1. (100)-oriented tetragonal BaSrBiF2 surface (I4mm), 8.2 Å thick layer: r2SCAN meta-GGA work function 2.75 eV
2. tetragonal Rh8Sn (I4/mmm): PET-OMat-S (machine-learned potential) lowest optical phonon at the zone centre (negative if imaginary) 114.8 cm⁻¹
3. (010)-oriented orthorhombic IrSbS surface (Pca2_1), 18.1 Å thick layer: r2SCAN meta-GGA ionization potential 4.97 eV
4. (001)-oriented orthorhombic CrPdAs surface (Pnma), 11.3 Å thick layer: r2SCAN meta-GGA work function 4.50 eV
5. rock-salt lead(II) telluride, Ir_Pb defect, site fraction 1/16: r2SCAN meta-GGA theoretical widest gap near the Fermi level 0.436 eV, theoretical gap between filled and empty levels 0.000 eV [measured: undoped PbTe (cubic, Fm-3m): band gap = 0.31 eV (298 K)]
6. Y2Pt2In3 (C2/m), neutral Pt vacancy, 28-atom cell: r2SCAN meta-GGA mean outward shift of the defect site's first shell of neighbours -0.018 Å, largest shift of a host atom 0.210 Å
7. cubic Mg2Sc6CO (Fm-3m), V_O^{×} defect, supercell size: 40 atoms: DFT-LDA density of states within about 0.4 eV of the Fermi level 0.998 states/eV per atom
8. triclinic Cr9Li2Si16 (P1), distant pair: r2SCAN meta-GGA net spin moment of the cell 6 μB, largest spin moment on one atom 0.933 μB, interaction energy of the pair (negative for attraction) 0.153 eV
9. rhombohedral Al8C3N4 (R-3m), Fe_Al defect (next to 1 C and 3 N), site fraction 1/24: r2SCAN meta-GGA lattice constant a 3.221 Å, lattice constant c 55.35 Å, mean distance from the doped site to its 4 nearest neighbours 2.034 Å, change in volume per atom 0.427 %
10. LiH2N, Ni_Li defect in a sheet, 25% Ni-doped: HSE06 hybrid DFT height between the outermost atoms 4.090 Å, mean distance from the doped site to its 10 nearest neighbours 2.537 Å, change in area per atom 1.429 %
11. tetragonal ScCrO4 (I4_1/amd), Mn_Cr defect, site fraction 1/6: HSE12 density of states within about 0.4 eV of the Fermi level 0.000 states/eV per atom, net spin moment of the cell 7 μB, largest spin moment on one atom 1.671 μB
12. SrCrF6 (R-3m), (11-20) surface, 7.1 Å film: DFT (PBEsol) work function 7.06 eV
13. rhombohedral Ti4Co3Pd (R-3m): r²SCAN+rVV10 density of states within about 0.4 eV of the Fermi level 0.841 states/eV per atom, spin polarisation near the Fermi level 12.75 %, largest spin moment on one atom 1.502 μB
14. SrMg2V2O8 (R3m): WC (remark: doubtful: it includes the strain energy of another functional's geometry) formation energy -2.54 eV per atom
15. Ca2MnWN4 (Pmn21), neutral Ca-on-Mn antisite, 32-atom cell: HSE06 hybrid DFT theoretical widest gap near the Fermi level 2.810 eV, theoretical gap between filled and empty levels 2.810 eV, net spin moment of the cell 5 μB, largest spin moment on one atom 4.172 μB
16. ZrAuZn2 (Cmcm): HSEsol theoretical band gap 0.00 eV